gaseous SiBr2I2, name: dibromodiiodosilane; binary-encounter-Bethe (BEB) theory on G0W0 levels//ωB97X-D3(BJ) (remark: not checked against measurements); electron impact energy at maximum σ$_{ion}$: 56 eV
bare (0001)-oriented ruthenium surface, ordered monolayer of the amine C10H6F17N (R-NH2 → RNH2*, R = 1H,1H,2H,2H-perfluorodecyl), Γ = 2.65 molecules nm⁻², 1/cell; rev-vdW-DF2 (remark: this kind of calculation missed its lab check); monolayer thickness (top atom of the uncoated surface to top atom of the molecules, excluding H): 11.5 angstrom
reaction Al(CH$_{3}$)$_{3}$* → Al(CH$_{3}$)$_{2}$* + CH$_{3}$* on Al-terminated Al$_{3}$Ta(110) precovered with 8.6 CH$_{3}$ per nm², cell cross-section 1.4 nm^2; rev-vdW-DF2 (remark: the layer has a lower arrangement that the search missed; the surface itself rearranges; the layer rearranges into a lower form than its reference); length of the breaking Al-C bond in the transition state: 2.32 angstrom; rigid-slab imaginary frequency at the first-order saddle point, given as a positive number: 82 1/cm; E$_{ZPE}$(TS) − E$_{ZPE}$(IS): 0.02 eV
gas-phase insertion ScCp2Cl + SiCl2 → Sc(SiCl3)Cp2; ωB97X-D3(BJ) (remark: the bond is only partly broken in the product); scandium–chlorine distance across the broken bond in the product: 2.64 angstrom; Mayer's bond order for the ruptured scandium-chlorine bond in the reaction product: 0.47; length of the new scandium–silicon bond in the reaction product: 2.63 angstrom; Sc-Si Mayer BO (bond formed, product): 0.68; length of the new silicon–chlorine bond in the reaction product: 2.23 angstrom; Si-Cl Mayer BO (bond formed, product): 0.76
hydroxyl-covered (0001) face of alpha-Al$_{2}$O$_{3}$ bearing 15.3 bridged OH groups per square nanometre, C atom (in a molecule with no bond to the surface; bonded to 3 H and C; one of 6 alike) of intact adsorbed Mo(NtBu)2(NMe2)2, adsorbed at an areal density of 0.73/nm²; HSE06 ΔSCF on r²SCAN+rVV10 geometries (remark: not checked against measurements); core-level C 1s binding-energy shift (relative to C bonded to 3 H and C in gaseous Mo(NtBu)2(NMe2)2): -0.75 eV
a (110) superlattice of perovskite SrTiO3 and CaTiO3, 3 and 1 cation planes in turn, stress-free, space group Pnc2, pseudocubic axes a ≤ b; PBEsol (remark: the same calculation in r2SCAN+rVV10 missed its lab check; the cell is polar, so this may be a frozen ferroelectric's response; omits the quantum motion that keeps real SrTiO3 non-polar); ω$_{soft}$ (E ∥ a): 58 1/cm; polar soft-mode frequency ω$_{SM}$ along b: 58 1/cm; soft phonon frequency for polarization along c: 74 1/cm; a-axis soft-mode contribution normalized to the a-axis ionic dielectric constant: 0.52; Δε$_{soft}$/ε$_{ion}$ along b: 0.52; relative contribution of the soft mode to the lattice dielectric constant along c: 0.42
SiHBr$_{3}$ + AlH$_{3}$ → SiH$_{2}$Br$_{2}$ + AlH$_{2}$Br (gas-phase ligand exchange); transition-state theory with Eckart tunneling on PW6B95-D3(BJ)//ωB97X-D3(BJ) (remark: not checked against measurements; overstated, as the saddle lies below the reactants); log10 of the high-pressure-limit rate constant (cm³ molecule⁻¹ s⁻¹) at 100 °C: -13.3; log10 of the high-pressure-limit rate constant (cm³ molecule⁻¹ s⁻¹) at 200 °C: -13.4; log10 of the high-pressure-limit rate constant (cm³ molecule⁻¹ s⁻¹) at 300 °C: -13.4; log10 of the high-pressure-limit rate constant (cm³ molecule⁻¹ s⁻¹) at 400 °C: -13.4
one fluorine atom adsorbed on a 1T-phase PtSe$_{2}$ monolayer; PBEsol (remark: not checked against measurements); energy of adsorption from the free atom (negative for stable adsorption): -2.562 eV
zinc-blende gallium arsenide (space group F$\bar{4}$3m), defect pair of substitutional boron on the gallium site and a vacancy on the gallium sublattice, charge -2, spin 1/2, about Cs symmetry, nucleus: As with 1 B at 2.13 Å and 2 Ga at 2.50 Å, with the most spin; HSE06 (remark: the isotropic part lacks core polarization; in a test radical the isotropic part was over 25% off the all-electron value); A$_{iso}$(⁷⁵As): 294 MHz; axial hyperfine interaction parameter b for ⁷⁵As (where A∥ = a + 2b): 191 MHz
wurtzite AlN (space group P63mc), O on N's site next to S on N's site, charge 0, C1 symmetry, local vibrational mode: the only one, in a phonon gap; r²SCAN; mode kinetic energy fraction on the defect O: 0.34; squared amplitude of the normalised mass-weighted eigenvector on one Al atom at a distance of 1.78 Å from the defect O: 0.12; squared amplitude of the normalised mass-weighted eigenvector on one Al atom at a distance of 1.76 Å from the defect O: 0.07; kinetic energy fraction of the mode localized on a N atom near the defect: 0.06; squared amplitude of the normalised mass-weighted eigenvector on one Al atom at a distance of 1.89 Å from the defect O: 0.03; vibration angle of the defect's O atom with respect to the c-axis: 66 degrees
amorphous indium gallium oxide with an atomic In:Ga ratio of 2:1, In atom (bonded to 6 O at 2.05 to 2.32 Å), non-defective cell, melt-quench realization 5; HSE06 on r²SCAN geometries (remark: such values missed their lab check, which had only other elements; a learned potential made the glass); ¹¹⁵In C_Q: -270 MHz
gas-phase dissociation ScCl3(OMe2) → ScCl2(OMe2) + Cl; CCSD(T)//ωB97X-D3(BJ) (remark: not checked against measurements); bond dissociation energy (BDE) at 0 K: 5.42 eV
amorphous indium zinc oxide with an atomic In:Zn ratio of 1:3, H atom (of a hydroxyl; nearest O at 0.969 and 2.41 Å; its O has Zn at 2.03 Å (which has 4 O), Zn at 2.11 Å (3 O), Zn at 2.16 Å (4 O)) at interstitial H (charge -1; as a hydroxyl; nearest metals Zn at 2.4 Å, Zn at 2.4 Å, Zn at 2.7 Å, Zn at 2.8 Å and Zn at 2.9 Å); r²SCAN (remark: such values missed their lab check, which had only other elements; a learned potential made the glass; it may ionize in a larger cell; metals trap two of the electrons, and in HSE06 such forms are almost never as stable as charge +1; includes a lasting rearrangement of the glass); quadrupolar coupling C_Q(²H): 0.297 MHz; η (EFG): 0.05
Ge(111), with one H on each top Ge atom, etch step (*Ge)GeHCl2 + HF(g) + H2O(g) → *GeH + GeHCl2F(g) + H2O(g) (HF breaking the last Ge-Ge back bond, with H2O as the proton's relay), 1.25 nm² cell; r²SCAN+rVV10; equilibrium length of the product's new Ge-H bond: 1.54 angstrom
gaseous IrCp(CO)(OH2), name: aqua(carbonyl)(cyclopentadienyl)iridium; G0W0@ωB97X-D3(BJ)//ωB97X-D3(BJ) (remark: not checked against measurements); vertical ionization energy from occupied level 19 (counted from the HOMO, degenerate levels as one): 27.0 eV; vertical ionization energy from occupied level 20 (counted from the HOMO, degenerate levels as one): 32.8 eV; vertical ionization energy from occupied level 21 (counted from the HOMO, degenerate levels as one): 33.9 eV
bare GaN(10-10), surface N atom (bonded to 3 Ga, and to Mo of the adsorbate; 0.1 Å above the adsorbate-free surface's top heavy atom) beside intact adsorbed MoF6, coverage 1.01 per nm²; PBEsol ΔSCF on r²SCAN+rVV10 geometries (remark: its lab check passed, but had no case like this; less sure, as electrons probably drifted into a level that the hole pulls down); N 1s binding energy (referenced to the vacuum level of the adsorbate-free surface, calibrated to one measured line): 402.86 eV; N 1s chemical shift referenced to the substrate's own N 1s line: 0.78 eV
α-quartz silica, defect pair of substitutional carbon on the silicon site and substitutional germanium on the silicon site, M$_{tot}$ = 1 μ_B at q = +1, M$_{tot}$ = 0 μ_B at q = 0; HSE06 (remark: such energies were too low in their lab check); photon energy of vertical emission on electron capture at charge +1, if radiative: 4.09 eV; Franck-Condon photoionization energy for hole release from charge +1: 3.73 eV
Ar at the Σ7 (321)[$\bar{1}$11] symmetric tilt grain boundary in bcc Mo, 1 solute atom per 0.93 nm²; RPBE (remark: the same calculation in r2SCAN missed its lab check); lowest segregation energy, referenced to a substitutional site in bulk Mo (negative values favour segregation): -2.01 eV
cubic purple plague (AuAl$_{2}$) (space group Fm$\bar{3}$m), sulfur interstitial, S on the Au site with the host atom pushed off it, p(H$_{2}$S) = p(H$_{2}$) = 1 bar, assuming no compound formation; r²SCAN+rVV10 on rescaled r²SCAN geometries (remark: not checked against measurements; the lowest interstitial has a host atom off its site, which may take a high barrier to reach; in the undisturbed crystal it would dissolve less, bind to vacancies more strongly and perhaps move faster); common logarithm of the equilibrium S-to-host atom ratio in solid solution at 100 °C: -24.4; common logarithm of the equilibrium S-to-host atom ratio in solid solution at 400 °C: -14.3; common logarithm of the equilibrium S-to-host atom ratio in solid solution at 800 °C: -9.5
interstitial hydrogen close to the interface between Al$_{2}$O$_{3}$ and In$_{0.5}$Ga$_{0.5}$As(110), 0.2 Å into the amorphous Al2O3 from interface 2, the lower (110) face of In0.5Ga0.5As against Al2O3, bonded to 1 As at charge +1, bonded to 1 Al + 1 Ga at charge -1, Fermi level at the VBM of In0.5Ga0.5As, against H2 molecules; r²SCAN (remark: one site in one model; the H stays a proton, with its electrons on the stack's own atoms; not checked against measurements); defect formation energy in charge state 0: 0.83 eV
diamond cubic silicon (space group Fd$\bar{3}$m), defect pair of a substitutional boron impurity and a substitutional platinum impurity, M$_{tot}$ = 0 μ_B at q = +1, M$_{tot}$ = 1 μ_B at q = 0; DD-r²SCAN (remark: such values missed their lab check); ΔE$_{rel}$ at q = +1, initial geometry q = 0: 0.07 eV; Huang–Rhys factor in charge state +1, starting from the geometry of charge state 0: 3.7; effective vibrational energy ħΩ of the charge +1 state along the +1/0 configuration coordinate: 19 meV; ΔE$_{rel}$ at q = 0, initial geometry q = +1: 0.08 eV; Huang–Rhys factor in charge state 0, starting from the geometry of charge state +1: 3.9; effective vibrational energy ħΩ of the charge 0 state along the +1/0 configuration coordinate: 20 meV
amorphous Ga-Zn oxide (Ga:Zn = 5:1), Ga atom (bonded to 5 O at 1.83 to 2.14 Å), defect-free, quenched sample 7; r²SCAN (remark: such values missed their lab check; a learned potential made the glass); ⁷¹Ga quadrupole coupling constant (C_Q): -17.5 MHz; η (EFG): 0.85
clean (100)-oriented TiN surface, Cl atom (in Cl3Ti; bonded to Ti, and to Ti of the surface; one of 3 alike) of the adsorbed product of the step TiCl4 → TiCl3* + Cl*, adsorbed at an areal density of 0.86/nm²; r²SCAN ΔSCF on r²SCAN+rVV10 geometries (remark: its lab check passed, but had no case like this; not fully relaxed in its magnetic state; the product may have lower forms); Cl 2p3/2 core-level binding energy (CLBE, Fermi-level reference, aligned to one measured peak): 199.22 eV
monoclinic gallium oxide, defect pair of substitutional aluminum on the gallium site and substitutional magnesium on the gallium site, charge 0, spin 1/2, on the Ga site with 6 O at a mean 2.00 Å and the Ga site with 6 O at a mean 2.00 Å, about C1 symmetry, nucleus: O with 2 Ga at 1.81 to 1.82 Å and 1 Mg at 1.97 Å, 2.88 Å from the atom with the most spin; r²SCAN on HSE06 geometries; eQV_zz/h at the ¹⁷O nucleus: 4.80 MHz; spin density integrated over the atom's Voronoi cell: 0.056 electrons